DFT results

## Sr3Y2O6 [I4/mmm, No. 139]
PBEsol results
directionally averaged hole effective mass (harmonic mean): 1.377 m_e

## K2CdThTe2S2 [P2/m, No. 10]
HSE06 results
directionally averaged hole effective mass (harmonic mean): 0.426 m_e

## ZnSiPAs [Cc, No. 9]
r2SCAN results
directionally averaged hole effective mass (harmonic mean): 0.237 m_e

## Pb5SnTe6 [C2/m, No. 12]
r2SCAN results
directionally averaged hole effective mass (harmonic mean): 0.116 m_e

## ordered YSc0.5Al0.5N2 [Pmmm, No. 47]
r2SCAN results
directionally averaged hole effective mass (harmonic mean): 0.351 m_e

## ordered WS1.5Te0.5 [Pm, No. 6]
optPBE-vdW results
directionally averaged hole effective mass (harmonic mean): 0.974 m_e

## SrSnS2 [Cm, No. 8]
vdW-DF results
directionally averaged hole effective mass (harmonic mean): 0.167 m_e

## Rb2Sn2PSb [P3m1]
r2SCAN results
directionally averaged hole effective mass (harmonic mean): 0.416 m_e